1. Sr3Mg2Cu2As4 [P-3m1]: HSE06 formation energy -1.02 eV per atom
2. Ni9CuSi2 [P4/mmm], neutral Ni vacancy (site 4 of 4), 48-atom cell, from the pure elements: PET-OMat-S (machine-learned potential) formation energy 1.37 eV
3. (010) ReFeP surface [Pnma], 3.7 Å film: r2SCAN (remark: doubtful) work function 3.73 eV
4. MnAlSi [P4/nmm], (001) surface, 17.1 Å film: PBEsol net magnetic moment 0.56 μB per atom
5. Rh2O3(II)-type aluminum(III) oxide, Ir-on-Al substitution, 1 in 16: HISS theoretical widest gap near the Fermi level 6.273 eV, theoretical gap between filled and empty levels 6.273 eV [expt.: undoped Al2O3 (phase not stated): band gap = 8.7 eV (approximate value)]
6. CoPdNi2 [R3m], (11-20) surface, 3.8 Å film: HSE06 (remark: doubtful: the run may have ended in a false, metastable or unconverged electronic or spin state) density of states within about 0.2 eV of the Fermi level 0.244 states/eV per atom, spin polarisation near the Fermi level 11.28 %, largest spin moment on one atom 2.271 μB
7. V3Te [Pm-3n], I-on-Te substitution, 1 in 8: HSE06 substitution energy 2.38 eV
8. ScPdCu2Ni2 [Imm2]: optPBE-vdW density of states within about 0.4 eV of the Fermi level 0.846 states/eV per atom, energy of mixing from ScPdNi4 and ScPdCu4 in the F-43m structure -12.68 meV/atom
9. SiSe2 [P-4m2], sheet, 2 layers: rSCAN ionization potential 5.11 eV
10. YAuCuSi2, (100) surface slab, about 10 Å thick: PBEsol lattice constant a 4.033 Å, lattice constant b 10.20 Å, mean distance to the nearest neighbour 2.503 Å, height between the outermost atoms 8.543 Å
11. TiCu2Al3 [Pm], neutral Cu vacancy (11-fold site), 24-atom cell, from the pure elements: PET-MAD-S 1.6 (machine-learned potential) formation energy 1.30 eV
12. (100) dirubidium chromium tetrachloride surface [I4/mmm], 9.9 Å film: HSE12s net magnetic moment 0.57 μB per atom